Relaxed structures from a DFT study of Ir(cod)Cp adsorbed on Ir(211) precovered with 1.6 (Cp) per nm²

They can include metastable forms and reference structures, such as a clean host or a free molecule. Learned potentials proposed many of the starting structures, and made any amorphous part.

A slab (C28H32Ir121), relaxed in rev-vdW-DF2 with the first 60 atoms held:
181
Lattice="13.643 0 0 -2.7286 13.3674 0 0 0 30" pbc="T T F"
Ir 6.822 0 6
Ir -0.273 1.337 6
Ir 6.276 2.674 6
Ir -0.819 4.01 6
Ir 5.73 5.347 6
Ir -1.364 6.684 6
Ir 5.184 8.02 6
Ir -1.91 9.357 6
Ir 4.639 10.694 6
Ir -2.456 12.031 6
Ir 2.183 0.446 6.788
Ir 8.732 1.782 6.788
Ir 1.637 3.119 6.788
Ir 8.186 4.456 6.788
Ir 1.091 5.792 6.788
Ir 7.64 7.129 6.788
Ir 0.546 8.466 6.788
Ir 7.094 9.803 6.788
Ir 0 11.139 6.788
Ir 6.549 12.476 6.788
Ir 11.187 0.891 7.575
Ir 4.093 2.228 7.575
Ir 10.642 3.565 7.575
Ir 3.547 4.901 7.575
Ir 10.096 6.238 7.575
Ir 3.002 7.575 7.575
Ir 9.55 8.912 7.575
Ir 2.456 10.248 7.575
Ir 9.004 11.585 7.575
Ir 1.91 12.922 7.575
Ir 0 0 8.363
Ir 6.549 1.337 8.363
Ir -0.546 2.674 8.363
Ir 6.003 4.01 8.363
Ir -1.091 5.347 8.363
Ir 5.457 6.684 8.363
Ir -1.637 8.02 8.363
Ir 4.912 9.357 8.363
Ir -2.183 10.694 8.363
Ir 4.366 12.031 8.363
Ir 9.004 0.446 9.151
Ir 1.91 1.782 9.151
Ir 8.459 3.119 9.151
Ir 1.364 4.456 9.151
Ir 7.913 5.792 9.151
Ir 0.819 7.129 9.151
Ir 7.367 8.466 9.151
Ir 0.273 9.803 9.151
Ir 6.822 11.139 9.151
Ir -0.273 12.476 9.151
Ir 4.366 0.891 9.938
Ir 10.914 2.228 9.938
Ir 3.82 3.565 9.938
Ir 10.369 4.901 9.938
Ir 3.274 6.238 9.938
Ir 9.823 7.575 9.938
Ir 2.729 8.912 9.938
Ir 9.277 10.248 9.938
Ir 2.183 11.585 9.938
Ir 8.732 12.922 9.938
Ir 6.801 0.001 10.722
Ir 13.347 1.332 10.727
Ir 6.256 2.668 10.728
Ir 12.798 3.999 10.721
Ir 5.707 5.346 10.714
Ir 12.252 6.673 10.707
Ir 5.161 8.014 10.721
Ir 11.705 9.353 10.708
Ir 4.615 10.694 10.722
Ir 11.164 12.032 10.718
Ir 0.526 8.464 11.448
Ir 2.157 0.462 11.482
Ir 8.71 1.767 11.482
Ir 1.618 3.091 11.483
Ir 8.161 4.444 11.462
Ir 1.059 5.776 11.45
Ir 7.61 7.129 11.489
Ir 7.073 9.815 11.462
Ir -0.019 11.142 11.454
Ir 6.521 12.473 11.488
Ir 11.187 0.879 12.287
Ir 4.104 2.223 12.274
Ir 10.648 3.552 12.284
Ir 3.553 4.889 12.275
Ir 10.075 6.253 12.282
Ir 3.001 7.592 12.279
Ir 9.541 8.911 12.294
Ir 2.486 10.251 12.292
Ir 9.013 11.583 12.32
Ir 1.922 12.948 12.305
Ir 6.547 1.341 13.139
Ir 13.087 2.666 13.108
Ir 5.998 4.016 13.126
Ir 12.535 5.349 13.138
Ir 5.444 6.678 13.119
Ir -1.612 8.018 13.066
Ir 4.933 9.351 13.128
Ir -2.172 10.691 13.089
Ir 4.363 12.038 13.124
Ir -2.728 13.359 13.115
Ir 1.304 4.48 13.747
Ir -0.289 12.428 13.75
Ir 8.415 3.159 13.761
Ir 0.778 7.117 13.761
Ir 0.249 9.786 13.759
Ir 6.802 11.1 13.771
Ir 8.945 0.444 13.905
Ir 7.877 5.809 13.852
Ir 7.341 8.453 13.86
Ir 1.832 1.771 13.974
Ir 3.755 3.6 14.527
Ir 10.287 4.874 14.504
Ir 3.148 6.216 14.484
Ir 2.084 11.552 14.546
Ir 4.303 0.847 14.566
Ir 10.82 2.256 14.57
Ir 9.886 7.529 14.59
Ir 2.667 8.856 14.57
Ir 9.285 10.227 14.584
Ir 8.644 12.892 14.564
H 5.101 7.828 15.778
H -1.416 8.389 15.912
C 9.114 0.501 16.083
C 1.848 1.072 16.1
C 1.626 2.483 16.1
C 11.176 8.615 16.088
H 1.066 0.326 16.25
H 0.653 2.955 16.245
H 5.694 4.437 16.198
Ir 7.681 7.269 16.221
C 10.661 10.002 16.177
H 11.337 10.859 16.247
C 3.283 0.818 16.421
C 9.76 1.821 16.391
C 2.911 3.176 16.409
C 3.241 10.084 16.429
H 4.325 10.175 16.395
C 7.461 12.865 16.367
H 8.108 0.311 16.48
C 3.916 2.117 16.573
H 4.053 5.962 16.627
C 2.356 11.244 16.643
C 11.431 0.173 16.66
C 11.161 1.625 16.667
H 8.021 4.601 16.715
C 5.598 7.434 16.67
H 7.214 11.853 16.687
H 9.181 2.667 16.76
C 10.275 7.749 16.782
C 2.511 8.888 16.775
C 9.33 9.923 16.752
H 2.779 12.173 17.043
H 0.844 13.333 17.034
H 4.859 2.268 17.094
H 2.905 4.051 17.066
H 2.987 7.975 17.131
H 6.3 9.421 17.122
H 11.797 2.338 17.193
C 5.893 4.96 17.152
C 7.353 5.335 17.178
C 4.964 6.178 17.241
H 10.589 6.811 17.237
C 9.107 8.523 17.248
C 1.195 9.316 17.24
C 1.108 10.68 17.183
H 9.544 13.101 17.2
H 8.883 10.752 17.303
H 0.223 11.266 17.432
C 6.309 8.379 17.466
H 0.4 8.633 17.538
H 5.683 4.239 17.968
C 7.9 6.205 18.153
H 4.607 6.355 18.271
H 8.888 8.475 18.32
H 8.969 6.092 18.356
C 6.503 8.194 18.954
C 7.088 6.804 19.296
H 7.168 8.985 19.332
H 5.538 8.348 19.474
H 6.281 6.108 19.571
H 7.729 6.885 20.186
